Calculated properties

| compound | case | theory | remark | s-projected atomic spin population (PAW sphere) [electrons] | α minus β p-electron population in the atom's PAW sphere [electrons] | d-orbital spin population in the atom's PAW sphere [electrons] |
|---|---|---|---|---|---|---|
| a-InGaZnO4 at a low density of 4.75 g/cm³ | In atom (neighbours O at 2.09, 2.09, 2.10 and 2.24 Å; nearest metal Ga at 3.09 Å; 1.73 Å from the defect) at an O vacancy (charge +1; the missing O was bonded to 1 In and 2 Ga; nearest metals In at 1.7 Å, Ga at 1.8 Å, Ga at 2.3 Å, Ga at 3.2 Å and Ga at 3.6 Å) | r²SCAN | a learned potential made the glass; this form is never the stable one in HSE06 | 0.055 | 0.042 | 0.010 |